Simulation summary

C₈H₁₀N₂O₆ (space group P1, #1) by rVV10 → E_form -0.55 eV/atom
cesium palladium mercury bromide (Cs₂PdHgBr₆) (space group I4/mmm, #139), uniaxial strain ε = -1% along [100] by DD-PBE0 → calculated band-gap energy 2.50 eV
intermetallic Ti₂Ag₅ (space group I4/mmm, #139), uniaxial strain ε = +1.5% along [100] by DFT (r2SCAN) → average DOS within approximately ±0.2 eV of the Fermi level 0.386 states/eV per atom, energy relative to the unstrained structure 0.659 meV atom⁻¹, uniaxial stress (+ tensile, − compressive) 0.994 GPa
SnTi₃Se₆Te₂ (space group P3m1, #156), pressure: 4.5 GPa by rev-vdW-DF2 → average volume per atom 21.8 Å^3/atom
Fe3Sn (space group P63/mmc) by TM → average DOS within approximately ±0.2 eV of the Fermi level 0.597 states/eV per atom, spin polarization P close to the Fermi level -0.79 %, maximum spin magnetic moment on a single atom 2.299 μ_B; vs observed: ordered moment 2.27 μB (D0_19, for Fe, 77 K)
CH₃N₃O₂Se (space group P-1, #2) by r2SCAN+D3(BJ) → calculated band-gap energy 3.86 eV
hexagonal Mn₅Ge₃, under biaxial strain of -2.4% in the (0001) plane by PBEsol+DMFT → maximum long-time d-shell magnetic moment in the paramagnetic phase 2.582 μ_B, largest unscreened (instantaneous) d-shell local moment 3.013 μ_B
hafnium gallium nitride (Hf₂GaN) (space group R3m, #160) by MACE-MPA-0 (machine-learned potential) → elastic constant C44 85.92 GPa, VRH Poisson's ratio 0.270, polycrystalline P-wave velocity 4.551 km s⁻¹, speed of sound (shear waves, polycrystal) 2.557 km s⁻¹, elastic-constant Debye temperature T_D 339.0 K
ordered MnAlSi₀.₇₅Ge₀.₂₅ (space group I4mm, #107), FM spin arrangement by DFT-PBEsol → magnetic moment 0.53 μB per atom
lanthanum tin oxide (La₆Sn₃O₂) (space group I4/mmm, #139), under biaxial strain of +2.4% in the (001) plane by BEEF-vdW → average volume per atom 30.7 Å^3/atom
Rb2SbSeCl5 (space group I4mm) by hybrid DFT (HSE06) → average volume per atom 31.8 Å^3/atom
intermetallic ZrFeRhIn (space group F-43m, #216) by DFT (r2SCAN) → elastic constant C44 102.5 GPa, VRH Poisson's ratio 0.274, polycrystalline P-wave velocity 5.679 km s⁻¹, speed of sound (shear waves, polycrystal) 3.171 km s⁻¹, elastic-constant Debye temperature T_D 416.6 K
C₆H₁₀INO₂ (space group P-1, #2) by HSE06+D3 → calculated band-gap energy 5.03 eV
gold tin antimonide (Au₂SnSb) (space group Fd-3m, #227) by DFT (r2SCAN) → crystal density 11.40 g/cm3, mean NN distance 2.845 Å, a 11.39 Å
intermetallic Nb₆Mg₃Ag (space group Amm2, #38) by PET-OMat-S (machine-learned potential) → average volume per atom 19.2 Å^3/atom
Co2Pt2Ni3 (space group C2/m), +1.6% uniaxial strain along [010] by HSE03 → average volume per atom 12.8 Å^3/atom
GaAlBi2 (space group Cm) by hybrid DFT (HSE06) (remark: doubtful: it includes the strain energy of another functional's geometry) → energy relative to the I-42d ordering -2.866 meV atom⁻¹
barium platinum palladium silicide (Ba₂PtPdSi₄) (space group Amm2, #38) by DFT-PBEsol → E_form -0.71 eV/atom
intermetallic Cu₃AuAg₂Zn₈ (space group Pm, #6) by DFT-PBEsol (remark: doubtful: the cell's symmetry or starting geometry may have kept it from a lower structure) → average DOS within approximately ±0.4 eV of the Fermi level 0.238 states/eV per atom
ZrTeSe4 (space group C2/m), -1.5% biaxial strain in the (100) plane by DFT (LDA) → average volume per atom 25.1 Å^3/atom
MnCu₄ZnGaSn (space group P4/mmm, #123) by DFT (r2SCAN) → average DOS within approximately ±0.2 eV of the Fermi level 0.283 states/eV per atom, spin polarization P close to the Fermi level -23.42 %, maximum spin magnetic moment on a single atom 3.795 μ_B
intermetallic W₄Mo₃ (space group R-3m, #166) by DFT (r2SCAN) → a 4.471 Å, lattice parameter c 19.16 Å, crystal density 15.37 g/cm3, mean NN distance 2.736 Å, d_min(Mo–first shell) 2.736 Å, longest Mo bond length in the first coordination shell 2.739 Å
BaPO3 (space group Fm-3m) by MACE-MPA-0 (machine-learned potential) → min. optical phonon freq. at Γ (imag. as negative) -538.1 cm⁻¹
intermetallic TiRuAl (space group Amm2, #38), uniaxial strain ε = +1.5% along [001] by PET-OMAD-S (machine-learned potential) → average volume per atom 15.1 Å^3/atom
Sc2PSb (space group P63/mmc) by PET-OMat-S (machine-learned potential) → E_form -1.21 eV/atom
ordered In₀.₆Ga₀.₄Sb (space group I-4m2, #119) by DFT (r2SCAN) → average volume per atom 32.6 Å^3/atom
Cs₂NiBrCl₅ (space group I4mm, #107) by DFT-PBEsol (remark: doubtful) → hole effective mass (harmonic mean over directions) 1.486 m_e
ordered In₀.₄Al₀.₆P (space group R3m, #160), at the lattice parameters of Ga₂Al₃P₅ by DFT (r2SCAN) → hole effective mass (harmonic mean over directions) 0.343 m_e
C₁₂H₁₂Cl₄N₂Ni (space group P-1, #2) by vdW-DF3-opt2 → calculated band-gap energy 0.64 eV
Zr₃Pd₂Ni₂Bi₂P₂ (space group Pm, #6) by DFT (r2SCAN) → crystal density 8.912 g/cm3, mean NN distance 2.511 Å, a 6.808 Å, unit-cell parameter b 3.855 Å, lattice parameter c 7.713 Å, β (conventional cell) 93.84 °
tungsten(V) oxide (space group C2/c, #15), under biaxial strain of -3% in the (001) plane by BLYP → average DOS within approximately ±0.4 eV of the Fermi level 0.328 states/eV per atom
calcium yttrium molybdenum oxide (Ca₃Y₂MoO₉) (space group P-3m1, #164) by B1WC → calculated band-gap energy 3.34 eV